Computed values

When an O atom (neighbours Zn at 2.07 Å (which has 4 O), Zn at 2.07 Å (4 O), In at 2.09 Å (4 O), In at 2.21 Å (5 O); 2.73 Å from the defect) at an O vacancy (charge +2; the missing O was bonded to 2 In, 1 Ga and 1 Zn; nearest metals Zn at 1.9 Å, Ga at 2.0 Å, In at 2.3 Å, In at 3.1 Å and In at 3.6 Å) in InGaZnO₄ in a low-density amorphous state at 5.24 g/cm³ (1 eV broadening, energy scale calibrated to ZnO's measured peak) is calculated with r2SCAN with half a core hole (remark: not checked against measurements; a learned potential made the glass; includes a lasting rearrangement of the glass), the O K-edge absorption intensity at the top of peak 1 of 4 (as a cross section) is 1.14 Mb, the cross section at the 2nd of 4 maxima in the O K-edge NEXAFS is 0.80 Mb, the oxygen K-edge X-ray absorption cross section at peak 3 of 4 is 0.65 Mb and the O K-edge XAS intensity at the top of peak 4 of 4 (as a cross section) is 0.64 Mb.